We ran transition-state theory on ωB97M-V//r2SCAN+rVV10 on H2 adsorbed on amorphous HfO2 with 6.7 OH per nm², carrying the product of O-H* + MoOF4 → O-MoOF3* + HF (1.19 nm² cell) (remark: not checked against measurements; one patch of a glass that a learned potential made; the precursor's own reaction is doubtful) and found that its common logarithm of k<sub>des</sub> in s⁻¹ for the molecularly adsorbed species leaving intact at 250 °C is 13.0, its common logarithm of k<sub>des</sub> in s⁻¹ for the molecularly adsorbed species leaving intact at 350 °C is 13.0 and its common logarithm of k<sub>des</sub> in s⁻¹ for the molecularly adsorbed species leaving intact at 450 °C is 13.0.
When MoCl5 adsorbed on a full inhibitor layer of (dimethylamino)dimethyl(3,3,3-trifluoropropyl)silane (bound by SiMe2(C2H4CF3)(NMe2) → SiC7H15NF3* + ½ H2; 2.0 per nm²), less one molecule per cell, on clean Mo(110) surface (surface cell area 1.54 nm², p = 10 Pa) is calculated with transition-state theory on rev-vdW-DF2//r2SCAN+rVV10 (remark: not checked against measurements; its electronic state is in doubt; with estimated vibrations), the base-10 logarithm of the equilibrium fractional coverage of the intact adsorbate at 400 °C, without reactions is 0.0.